Computed values

An O atom (bonded to 3 Hf at 2.03 to 2.15 Å; 4.4 Å into the monoclinic HfO2(010) from the electrode's outer plane) in a stack of monoclinic HfO2(010) between W(110) electrodes was studied in r2SCAN ΔSCF (remark: atoms' shifts narrowly missed their lab check; one small model of the interface; the oxide's binding energies are probably too high), where its oxygen 1s photoelectron binding energy E_b below the Fermi level, calibrated to one experimental reference line equals 530.95 eV.
Within rev-vdW-DF2, BH adsorbed on Rh(211) is found to have a Bader net charge Q_ads of 0.15 e, a Δφ on adsorption at 1.07 nm² per adsorbate of 0.06 eV and a highest unscaled harmonic adsorbate frequency ω_max of 1308 cm⁻¹.
The reaction SiH(NMe2)3 → SiH(NMe2)2* + NMe2* (SiH(NMe2)3 = tris(dimethylamino)silane) on pristine W(110) (1.13 nm² cell) was studied in r2SCAN+rVV10, where its Bader charge on the reacting W atom in the transition state equals 0.36 e, its Bader charge on the reacting Si atom in the transition state equals 2.04 e and its Bader charge on the reacting N atom in the transition state equals -1.25 e.
An O atom (neighbours Ga at 1.82 Å (which has 4 O), In at 2.08 Å (5 O), In at 2.13 Å (5 O); 2.39 Å from the defect) at an O vacancy (charge +2; the missing O was bonded to 4 In; nearest metals In at 2.4 Å, In at 2.5 Å, In at 2.6 Å, In at 3.1 Å and In at 3.2 Å) in amorphous In-Ga oxide (In:Ga = 3:1) (1 eV broadening, energy scale calibrated to ZnO's measured peak) was studied in r2SCAN with half a core hole (remark: such values missed their lab check; a learned potential made the glass; includes a lasting rearrangement of the glass), where its X-ray absorption onset E_onset at the O K edge (0.25 Mb criterion) equals 531.86 eV, its spectral centroid E_c of the oxygen K-edge absorption in the range 528 to 548 eV equals 538.78 eV, its X-ray absorption peak energy E_p (O K edge, 1st of 3 peaks) equals 535.3 eV, its O K-edge absorption peak energy (2nd of 3 peaks) equals 539.0 eV and its position of the 3rd of 3 oxygen K-edge X-ray absorption peaks equals 543.1 eV.
C on Se's site in 2H-MoSe2 (P63/mmc) was studied in DD-RSH-CAM, where its zero-phonon line energy E_ZPL for capture of a hole by the defect with charge -1 equals 0.83 eV, its d_FC (hole capture, initial charge state -1) equals 0.08 eV, its emission peak energy for radiative hole capture in charge state -1 equals 0.75 eV and its emission FWHM at room temperature for hole capture in charge state -1 equals 0.15 eV.
Within HSE06, Cl occupying the oxygen site in a-InGaZnO₄ cooled from the melt at 3 K/ps (at an O site originally bonded to Ga at 1.88 Å, Zn at 2.02 Å, Zn at 2.10 Å, In at 2.29 Å) (remark: a learned potential made the glass; not checked against measurements; one site in one model; includes a lasting rearrangement of the glass) is found to have a (-/+) transition level below the conduction band of -0.95 eV.
MoF₆ adsorbed on the clean Cu(111) surface (coverage 1.14 per nm², intact) was studied in vdW-DF2 (remark: the same calculation in r2SCAN+rVV10 missed its lab check), where its E_ads (negative for stable adsorption) equals -1.31 eV.
polar orthorhombic (Pca21) HfO2 ((111) film at +3% biaxial strain, uniform polarization reversal through the tetragonal structure) was studied in HSE06 on r2SCAN+rVV10 geometries (remark: not checked against measurements; the tetragonal structure is no minimum here, so the path may pass by others), where its switching barrier E_b equals 55.4 meV per formula unit.
Within r2SCAN, ZrO₂ (polar orthorhombic, Pca2_1) with Y on 6.25% of cation sites and O-site vacancies of which 1.56% of O sites are compensating and 1.56% uncompensated (stress-free, one quasi-random Zr30Y2O62 cell) (remark: not checked against measurements) is found to have a bulk modulus (Voigt–Reuss–Hill average) of 198 GPa and a shear modulus (Voigt–Reuss–Hill average) of 94 GPa.
The reaction La-O + H2O → La-OH + H-O of one molecule with one La-O bond in amorphous La2Si2O7 (at one 2.75 Å bond picked for a low transition state, with the attacked La bonded to 8 O, and the leaving O to 1 Si and 2 La at angles of 92° and 98° to the bond, in the product) was studied in r2SCAN+rVV10 (remark: a learned potential made the glass; other bonds change too; the attacked bond doesn't fully break; the product is barely a minimum), where its La–O distance (attacked atom to leaving atom) equals 3.18 Å, its La–O distance (attacked atom to the molecule's O) equals 2.78 Å, its separation between the incoming molecule's O and the transferred H equals 1.53 Å and its distance between the leaving O and the transferred H equals 1.04 Å.
substitutional N at the O site in a-InGaZnO with In:Ga:Zn = 1:2:1 (at an O site originally bonded to Ga at 1.88 Å, Zn at 2.03 Å, Zn at 2.12 Å, In at 2.32 Å) was studied in HSE06 (remark: a learned potential made the glass; not checked against measurements, and a related check on crystals missed; a single hole may be bound too weakly; one site in one model), where its U_eff equals -0.48 eV.
the Si–Si bond-breaking reaction in H2O solution between the OH⁻ anion and the Si(OH)-Si backbond of the H-saturated Si9 single-dimer cluster representing the Si(100) surface (3 further explicit waters, etchant at 1 mol/L, associative path) was studied in LC-ωPBE-D3(BJ)/SMD//B3LYP-D4 (remark: this method missed its lab check), where its ΔG(separated reactants → product complex) at 25 °C equals -83.3 kJ mol⁻¹.